Task: estimate the r²SCAN+rVV10 result for CrSBr (001) with a NiWO4 (120) overlayer.
Answer: work of separation 0.29 J/m², shortest distance across the interface 3.12 Å and interface dipole Δ 0.53 eV

Q: What does r²SCAN+rVV10 give for cubic GaN (110) with a ZrTe3 (10-1) overlayer (remark: this method failed a lab check: work of separation)?
A: The work of separation is 0.67 J/m².

Task: estimate the r²SCAN+rVV10 result for an Ag (001) coating on TaN-terminated ε-TaN-type TaN (0001).
Answer: work of separation 1.57 J/m², work of adhesion (limited to the metal's work of cohesion) 1.57 J/m², equilibrium wetting angle θeq 78 deg and interface spacing 2.34 Å

Task: estimate the r²SCAN+rVV10 result for CeO2 (111) with an In (101) overlayer (remark: this method failed a lab check: work of separation).
Answer: work of separation 0.88 J/m²

Task: estimate the r²SCAN+rVV10 result for Pt(111) on VN(110) (rock salt structure).
Answer: work of separation 3.51 J/m², work of adhesion (limited to the metal's work of cohesion) 3.51 J/m², equilibrium wetting angle θeq 48 deg and interface spacing 2.05 Å

Task: estimate the r²SCAN+rVV10 result for K3Sb (0001) with an InGaO3 (0001) overlayer.
Answer: work of separation 1.47 J/m², shortest distance across the interface 2.39 Å and interface dipole Δ 1.58 eV

Q: What does r²SCAN+rVV10 give for Sb (0001) with a Ni2Si (101) overlayer?
A: The work of separation is 1.53 J/m², the shortest distance across the interface is 2.45 Å and the contact potential difference Φ(Ni2Si) − Φ(Sb) is 0.73 eV.

Task: estimate the r²SCAN+rVV10 result for Bi4Si3O12 (110) with an InP (110) overlayer.
Answer: work of separation 0.56 J/m², shortest distance across the interface 1.63 Å and interface dipole Δ 0.10 eV

Q: What does r²SCAN+rVV10 give for an Os (0001) coating on Mo-terminated Mo3Si (001)?
A: The work of separation is 4.14 J/m², the work of adhesion (limited to the metal's work of cohesion) is 4.14 J/m², the equilibrium wetting angle θeq is 82 deg and the interface spacing is 1.80 Å.

Q: What does r²SCAN+rVV10 give for P-4m2 AlGaAs2(100) [zincblende (110)] on I-42d CuInSe2(110)?
A: The work of separation is 1.52 J/m², the shortest distance across the interface is 2.35 Å and the interface dipole Δ is 0.00 eV.

Task: estimate the r²SCAN+rVV10 result for Cu2GeSe3 (010) with a CaHBr (001) overlayer.
Answer: work of separation 0.22 J/m², shortest distance across the interface 3.63 Å and interface dipole Δ -0.03 eV

Task: estimate the r²SCAN+rVV10 result for BAs (110) with a Ni2Si (100) overlayer (remark: this method failed a lab check: work of separation).
Answer: work of separation 2.24 J/m²

Task: estimate the r²SCAN+rVV10 result for P-4m2 InGaSb2(100) [zincblende (110)] on P-43m Cu3VS4(110).
Answer: work of separation 0.74 J/m², shortest distance across the interface 2.53 Å and interface dipole Δ 0.15 eV

Q: What does r²SCAN+rVV10 give for GeS2 (001) with an AgScSe2 (10-10) overlayer?
A: The work of separation is 0.22 J/m², the shortest distance across the interface is 3.09 Å and the interface dipole Δ is 0.52 eV.

Task: estimate the r²SCAN+rVV10 result for Pm-3m RuAl(110) on Fddd InOF(101) (remark: this method failed a lab check: work of separation).
Answer: work of separation 1.95 J/m²

Task: estimate the r²SCAN+rVV10 result for P4/mmm FePt(101) on P21/c La2SiO5(010) (remark: this method failed a lab check: work of separation).
Answer: work of separation 1.33 J/m²